{"formula": "chalcopyrite AgAlSe2", "sg": "I-42d, #122", "case": "uniaxial strain ∥ [100]: +2%, transverse dimensions constant", "xc": "PET-OMAD-S (machine-learned potential)", "strain-induced change in total energy [meV atom⁻¹]": 2.176, "uniaxial normal stress (compression negative) [GPa]": 1.445}
{"formula": "tetragonal WMn2Pt", "sg": "P4/mmm, #123", "case": "uniaxial strain ε = +1.6% along [110]", "xc": "PET-OMat-S (machine-learned potential)", "strain-induced change in total energy [meV atom⁻¹]": 1.562, "uniaxial normal stress (compression negative) [GPa]": 2.412}
{"formula": "monoclinic Ga3AlNAs3", "sg": "Pm, #6", "case": "under biaxial strain of +1% in the (001) plane, other dimensions fixed", "xc": "B3LYP", "strain-induced change in total energy [meV atom⁻¹]": 2.512, "average in-plane stress (tensile positive) [GPa]": 1.861}
{"formula": "tetragonal IrIn6", "sg": "P4/mmm, #123", "case": "(001)-plane biaxial strain: -3%", "xc": "r²SCAN", "remark": "doubtful", "strain-induced change in total energy [meV atom⁻¹]": 10.49}
{"formula": "tetragonal BaLaS2F", "sg": "P4/nmm, #129", "case": "(100)-plane biaxial strain: -0.5%", "xc": "r2SCAN+D4", "strain-induced change in total energy [meV atom⁻¹]": 0.396, "average in-plane stress (tensile positive) [GPa]": -0.493}
{"formula": "InGa3PSb3", "sg": "P3m1", "case": "+1% uniaxial strain along [0001]", "xc": "rVV10+SOC", "strain-induced change in total energy [meV atom⁻¹]": 0.846, "uniaxial normal stress (compression negative) [GPa]": 0.912}
{"formula": "SrSi2-type BaSi2", "case": "under biaxial strain of +2% in the (111) plane, other dimensions fixed", "xc": "SG4", "strain-induced change in total energy [meV atom⁻¹]": 8.539, "average in-plane stress (tensile positive) [GPa]": 2.729}
{"formula": "monoclinic In2SbGaAlAs5", "sg": "Cm, #8", "case": "uniaxial strain ε = +3% along [001]", "xc": "BEEF-vdW", "strain-induced change in total energy [meV atom⁻¹]": 3.743, "uniaxial normal stress (compression negative) [GPa]": 1.472}
{"formula": "CsKNaSb", "sg": "P-3m1", "case": "-4.5% uniaxial strain along [11-20]", "xc": "LDA", "strain-induced change in total energy [meV atom⁻¹]": 7.256, "uniaxial normal stress (compression negative) [GPa]": -1.392}
{"formula": "orthorhombic ScGa2AlN4", "sg": "Amm2, #38", "case": "uniaxial strain ∥ [100]: +1.5%, transverse dimensions constant", "xc": "r²SCAN", "strain-induced change in total energy [meV atom⁻¹]": 2.500, "uniaxial normal stress (compression negative) [GPa]": 4.745}
{"formula": "cubic RbTaF6", "sg": "Fm-3m, #225", "case": "uniaxial strain ε = +2% along [001]", "xc": "r2SCAN+D3(BJ)-ATM", "strain-induced change in total energy [meV atom⁻¹]": 1.104, "uniaxial normal stress (compression negative) [GPa]": 0.632}
{"formula": "In3Al2P4Sb", "sg": "R3m", "case": "+1.5% biaxial strain in the (0001) plane", "xc": "PET-OMAD-S (machine-learned potential)", "strain-induced change in total energy [meV atom⁻¹]": 4.305, "average in-plane stress (tensile positive) [GPa]": 1.805}
{"formula": "LaAuSn", "sg": "P63mc", "case": "+2% biaxial strain in the (0001) plane, other dimensions held", "xc": "r2SCAN+D3(BJ)", "strain-induced change in total energy [meV atom⁻¹]": 13.35, "average in-plane stress (tensile positive) [GPa]": 3.885}
{"formula": "SrMgPdGe2", "sg": "I-4m2", "case": "+1.5% shear strain between [100] and [001]", "xc": "PET-OMat-S (machine-learned potential)", "strain-induced change in total energy [meV atom⁻¹]": 0.637, "shear stress [GPa]": 0.654}
{"formula": "orthorhombic Ag2AsS3", "sg": "Imm2, #44", "case": "(100)-plane biaxial strain: -3%", "xc": "optB88-vdW", "remark": "doubtful", "strain-induced change in total energy [meV atom⁻¹]": 8.562}
{"formula": "rhombohedral Bi3InS6", "sg": "R3m, #160", "case": "under biaxial strain of +4.5% in the (0001) plane, other dimensions fixed", "xc": "LDA", "strain-induced change in total energy [meV atom⁻¹]": 40.53, "average in-plane stress (tensile positive) [GPa]": 5.564}
{"formula": "tetragonal SrRuP", "sg": "P4/nmm, #129", "case": "(001)-plane biaxial strain: -1.6%", "xc": "SevenNet-0 (machine-learned potential)", "strain-induced change in total energy [meV atom⁻¹]": 7.277, "average in-plane stress (tensile positive) [GPa]": -2.938}
{"formula": "Cd2Zr3O8", "sg": "C2/m", "case": "-0.8% uniaxial strain along [001]", "xc": "GGA-PBEsol", "strain-induced change in total energy [meV atom⁻¹]": 0.499, "uniaxial normal stress (compression negative) [GPa]": -1.394}
{"formula": "Pb3Sn3S2Se4", "sg": "P-3m1", "case": "+0.75% uniaxial strain along [1-100]", "xc": "HISS+SOC", "strain-induced change in total energy [meV atom⁻¹]": 0.820, "uniaxial normal stress (compression negative) [GPa]": 1.023}
{"formula": "rhombohedral ordered Sn0.6Ge0.2Si0.2", "sg": "R3m, #160", "case": "sheared by +5.4% between the [1-100] and [0001] axes", "xc": "GGA-PBEsol", "strain-induced change in total energy [meV atom⁻¹]": 6.832, "shear stress [GPa]": 1.371}
{"formula": "Al5C3N", "sg": "P63mc", "case": "-1.5% biaxial strain in the (10-10) plane", "xc": "GGA-PBEsol", "strain-induced change in total energy [meV atom⁻¹]": 5.945, "average in-plane stress (tensile positive) [GPa]": -5.720}
{"formula": "FeSeS", "sg": "Pmn21", "case": "+0.75% shear strain between [010] and [001]", "xc": "revTPSS", "strain-induced change in total energy [meV atom⁻¹]": 0.347, "shear stress [GPa]": 1.004}
{"formula": "tetragonal CsCuC2", "sg": "P4_2/mmc, #131", "case": "uniaxial strain ∥ [110]: +1.5%, transverse dimensions constant", "xc": "GGA-PBEsol", "strain-induced change in total energy [meV atom⁻¹]": 1.526, "uniaxial normal stress (compression negative) [GPa]": 1.185}
{"formula": "cubic CaPdF6", "sg": "Fm-3m, #225", "case": "(111)-plane biaxial strain: +2%", "xc": "r²SCAN", "strain-induced change in total energy [meV atom⁻¹]": 1.833, "average in-plane stress (tensile positive) [GPa]": 0.835}
{"formula": "Bi2O2Se", "sg": "I4/mmm", "case": "+1% uniaxial strain along [100]", "xc": "r2SCAN+D3(BJ)", "strain-induced change in total energy [meV atom⁻¹]": 0.729, "uniaxial normal stress (compression negative) [GPa]": 1.287}
{"formula": "rhombohedral InAl5N4As2", "sg": "R3, #146", "case": "under biaxial strain of +2.4% in the (0001) plane, other dimensions fixed", "xc": "LDA", "strain-induced change in total energy [meV atom⁻¹]": 15.29, "average in-plane stress (tensile positive) [GPa]": 6.299}
{"formula": "rhombohedral RbCd4P2As", "sg": "R-3m, #166", "case": "(0001)-plane biaxial strain: +1.5%", "xc": "GGA-PBEsol", "strain-induced change in total energy [meV atom⁻¹]": 3.619, "average in-plane stress (tensile positive) [GPa]": 1.461}
{"formula": "LiLuNiSn", "sg": "F-43m", "case": "+1% biaxial strain in the (001) plane", "xc": "LDA", "strain-induced change in total energy [meV atom⁻¹]": 1.949, "average in-plane stress (tensile positive) [GPa]": 1.961}
{"formula": "orthorhombic Y4Se3SCl4", "sg": "Fmm2, #42", "case": "sheared by +0.75% between the [100] and [001] axes", "xc": "PET-MAD-S 1.6+D3(BJ) (machine-learned potential)", "strain-induced change in total energy [meV atom⁻¹]": 0.028, "shear stress [GPa]": 0.048}
{"formula": "BaSe2S", "sg": "P-421m", "case": "-3% uniaxial strain along [100]", "xc": "rSCAN", "strain-induced change in total energy [meV atom⁻¹]": 2.592, "uniaxial normal stress (compression negative) [GPa]": -0.995}
{"formula": "rhombohedral MgTe", "sg": "R-3m, #166", "case": "(0001)-plane biaxial strain: +0.5%", "xc": "r2SCAN+D3(BJ)", "strain-induced change in total energy [meV atom⁻¹]": 0.427, "average in-plane stress (tensile positive) [GPa]": 0.418}
{"formula": "B3 BeTe", "case": "uniaxial strain ε = -0.5% along [001]", "xc": "SCAN", "strain-induced change in total energy [meV atom⁻¹]": 0.166, "uniaxial normal stress (compression negative) [GPa]": -0.405}